{"compound": "tetragonal AlInP₂(112) [zincblende (110)] on cubic AlP(110)", "method": "r2SCAN+rVV10 with HSE06 band edges", "ΔE_v (AlInP₂ relative to AlP) [eV]": 0.495, "ΔE_c (AlInP₂ relative to AlP) [eV]": 0.417}
{"compound": "tetragonal Ba₄As₂O(001) on cubic Y₂O₃(110)", "method": "r2SCAN+rVV10 with HSE06 band edges", "ΔE_v (Ba₄As₂O relative to Y₂O₃) [eV]": 3.31, "ΔE_c (Ba₄As₂O relative to Y₂O₃) [eV]": -1.24}
{"compound": "cubic HfO₂(111) on hexagonal ZnO(0001)A, fit 2", "method": "r2SCAN+rVV10 with HSE06 band edges", "ΔE_v (HfO₂ relative to ZnO) [eV]": -0.699, "ΔE_c (HfO₂ relative to ZnO) [eV]": 2.21, "experiment": "the interface of ZnO with HfO2: conduction band offset = 2.29 eV (HfO2's edge is the higher)"}
{"compound": "orthorhombic SrZnO₂(001) on trigonal La₂O₃(0001)", "method": "r2SCAN+rVV10 with HSE06 band edges", "ΔE_v (SrZnO₂ relative to La₂O₃) [eV]": 0.143, "ΔE_c (SrZnO₂ relative to La₂O₃) [eV]": -1.28}
{"compound": "cubic Rb₂TeCl₆(111) on trigonal Tm₂O₂S(0001)", "method": "r2SCAN+rVV10 with HSE06 band edges", "remark": "4f levels left out", "ΔE_v (Rb₂TeCl₆ relative to Tm₂O₂S) [eV]": -1.46, "ΔE_c (Rb₂TeCl₆ relative to Tm₂O₂S) [eV]": -2.51}
{"compound": "cubic AlAs(110) on cubic In₂O₃(110)", "method": "r2SCAN+rVV10 with HSE06 band edges", "ΔE_v (AlAs relative to In₂O₃) [eV]": 2.39, "ΔE_c (AlAs relative to In₂O₃) [eV]": 1.77}
{"compound": "orthorhombic AlInN₂(010) [wurtzite (10-10)] on hexagonal InN(112̄0), fit 2", "method": "r2SCAN+rVV10 with HSE06 band edges", "ΔE_v (AlInN₂ relative to InN) [eV]": -0.463, "ΔE_c (AlInN₂ relative to InN) [eV]": 1.37}
{"compound": "cubic CsBr(110) on tetragonal PtS(101)", "method": "r2SCAN+rVV10 with HSE06 band edges", "ΔE_v (CsBr relative to PtS) [eV]": -1.58, "ΔE_c (CsBr relative to PtS) [eV]": 2.42}
{"compound": "orthorhombic Ca₂Ge(100) on B3 AlSb(111)A, fit 3", "method": "r2SCAN+rVV10 with HSE06 band edges", "ΔE_v (Ca₂Ge relative to AlSb) [eV]": 0.203, "ΔE_c (Ca₂Ge relative to AlSb) [eV]": -0.656}
{"compound": "R-3m CdCN2(11-20) on F-43m CdTe(110)", "method": "r2SCAN+rVV10 with HSE06 band edges", "ΔE_v (CdCN₂ relative to CdTe) [eV]": -0.586, "ΔE_c (CdCN₂ relative to CdTe) [eV]": 1.72}
{"compound": "cubic Xe(100) on orthorhombic Sr₂Sn(001)", "method": "r2SCAN+rVV10 with HSE06 band edges", "ΔE_v (Xe relative to Sr₂Sn) [eV]": -5.82, "ΔE_c (Xe relative to Sr₂Sn) [eV]": 0.624}
{"compound": "hexagonal BaAgSb(0001) on InSe(0001) [P6̄m2]", "method": "r2SCAN+rVV10 with HSE06 band edges", "ΔE_v (BaAgSb relative to InSe) [eV]": 1.16, "ΔE_c (BaAgSb relative to InSe) [eV]": 0.417}
{"compound": "P2/c ZnWO4(111) on F-43m InSb(110)", "method": "r2SCAN+rVV10 with HSE06 band edges", "ΔE_v (ZnWO₄ relative to InSb) [eV]": -3.39, "ΔE_c (ZnWO₄ relative to InSb) [eV]": 0.867}
{"compound": "high-temperature BaSiO₃(001) on tetragonal BaTe₃(100)", "method": "r2SCAN+rVV10 with HSE06 band edges", "ΔE_v (BaSiO₃ relative to BaTe₃) [eV]": -1.14, "ΔE_c (BaSiO₃ relative to BaTe₃) [eV]": 3.94}
{"compound": "cubic NbRuSb(110) on tetragonal CuGaS₂(110)", "method": "r2SCAN+rVV10 with HSE06 band edges", "ΔE_v (NbRuSb relative to CuGaS₂) [eV]": 0.402, "ΔE_c (NbRuSb relative to CuGaS₂) [eV]": -0.789}
{"compound": "orthorhombic Gd₃GaO₆(110) on orthorhombic GeS(001)", "method": "r2SCAN+rVV10 with HSE06 band edges", "remark": "4f levels left out", "ΔE_v (Gd₃GaO₆ relative to GeS) [eV]": -2.54, "ΔE_c (Gd₃GaO₆ relative to GeS) [eV]": 1.10}